{"formula": "ZnGa2SiAs4", "sg": "I-42m", "case": "+1% (100) biaxial strain", "xc": "PET-OMAD-S (machine-learned potential)", "volume [Å³/atom]": 22.3}
{"formula": "RuIr2", "sg": "P-3m1", "xc": "SCAN+rVV10", "theoretical band gap [eV]": 0.00}
{"formula": "Cd2Hg2SeTe3", "sg": "R3m", "xc": "Stillinger-Weber (force field)", "lowest optical phonon at the zone centre (negative if imaginary) [cm⁻¹]": 30.75}
{"formula": "CsAcSeTe", "sg": "R3m", "xc": "DFT (LDA)", "theoretical band gap [eV]": 1.83}
{"formula": "KMgCuS2", "sg": "P2/c", "case": "at 4.5 GPa", "xc": "PBEsol+D3(BJ)", "theoretical band gap [eV]": 1.95}
{"formula": "molybdenum diarsenide", "sg": "C2/m", "case": "at 10 GPa", "xc": "DFT (r2SCAN)", "remark": "without LO-TO splitting", "highest zone-center phonon frequency [cm-1]": 338}
{"formula": "InBSb2", "sg": "R3m", "xc": "DFT (r2SCAN)", "theoretical band gap [eV]": 0.00}
{"formula": "Zr4Zn3AgIn4", "sg": "Imm2", "xc": "DFT (r2SCAN)", "remark": "doubtful: the cell and its end members may not have kept one structure", "energy of mixing from ZrAgIn and ZrZnIn in the P63/mmc structure [meV/atom]": -0.365}
{"formula": "Co2AgAl", "sg": "P3m1", "xc": "DFT (r2SCAN)", "net magnetic moment [μB/atom]": 0.91}
{"formula": "CdZnSn2As4", "sg": "I-4", "case": "at 1.5 GPa", "xc": "hybrid DFT (HSE06)", "volume [Å³/atom]": 26.3}
{"formula": "Sc6PtAl2", "sg": "P-62m", "case": "cell parameters taken from Hf6PtAl2", "xc": "DFT (r2SCAN)", "remark": "without LO-TO splitting", "highest zone-center phonon frequency [cm-1]": 296}
{"formula": "SnCd3Te4", "sg": "I-42m", "xc": "MS1", "volume [Å³/atom]": 37.8}
{"formula": "Pt5Cu4", "sg": "I4/mmm", "xc": "hybrid DFT (HSE06)", "volume [Å³/atom]": 13.9}
{"formula": "BeCuGaS3", "sg": "Cm", "xc": "DFT (r2SCAN)", "lowest optical phonon at the zone centre (negative if imaginary) [cm⁻¹]": 90.71}
{"formula": "Zr2FeZn", "sg": "P4/mmm", "xc": "DFT (r2SCAN)", "density of states within about 0.2 eV of the Fermi level [states/eV per atom]": 0.695, "mean Fermi velocity [10⁵ m/s]": 3.133, "spin polarisation near the Fermi level [%]": -2.43, "shear modulus (Hill average) [GPa]": 36.82, "Young's modulus (Hill average) [GPa]": 99.15, "elastic constant C11 [GPa]": 168.2}
{"formula": "In4Al2NSb5", "sg": "Pm", "xc": "HSEsol", "theoretical band gap [eV]": 0.00}
{"formula": "Sn2Ge3Si3", "sg": "Cmm2", "xc": "PET-MAD-S 1.6 (machine-learned potential)", "bulk modulus [GPa]": 64}
{"formula": "CrSi2-type tantalum digermanide", "case": "at 15 GPa", "xc": "hybrid DFT (HSE06)", "density of states within about 0.2 eV of the Fermi level [states/eV per atom]": 0.298}
{"formula": "KMoCl6", "sg": "R-3", "xc": "DFT-PBEsol", "elastic constant C13 [GPa]": 5.94, "elastic constant C33 [GPa]": 16.95, "elastic constant C44 [GPa]": 3.85, "largest spin moment on one atom [μB]": 0.723, "Poisson's ratio (Hill average)": 0.361, "longitudinal speed of sound in a polycrystal [km/s]": 2.335}
{"formula": "Hf5Au", "sg": "P4/mmm", "xc": "DFT-PBEsol", "elastic constant C33 [GPa]": 161.9, "elastic constant C44 [GPa]": 77.15, "Poisson's ratio (Hill average)": 0.303, "longitudinal speed of sound in a polycrystal [km/s]": 3.636, "transverse speed of sound in a polycrystal [km/s]": 1.932, "elastic Debye temperature [K]": 234.3}
{"formula": "CaZrIr2", "sg": "P4/mmm", "xc": "DFT (r2SCAN)", "resistivity from phonons at 300 K (in the basal plane) [μΩ cm]": 4.767, "resistivity from phonons at 300 K (along c) [μΩ cm]": 3.760, "electron-phonon coupling constant λ": 0.105, "electrons' mean free path at 300 K [nm]": 38.69}
{"formula": "BiSbS2O2", "sg": "Cmcm", "xc": "DFT-PBEsol", "highest zone-centre vibration of the computed cell [cm⁻¹]": 510.9}
{"formula": "AlInGa4P2Sb4", "sg": "Cm", "xc": "PET-OMat-S (machine-learned potential)", "bulk modulus [GPa]": 49}
{"formula": "Cd2HgZnSe3S", "sg": "Pmm2", "xc": "DFT (r2SCAN)", "mean electron effective mass [m_e]": 0.08}